DFT results

crystal & case & method & remark & k_t² [%] \\
\hline
wurtzite AlN with Ca on 25% of the cation sites and Sn on 25% of the cation sites & stress-free, one quasi-random Al24Ca12Sn12N48 cell & HSE & the same calculation in r2SCAN+rVV10 missed its lab check & 9.4 \\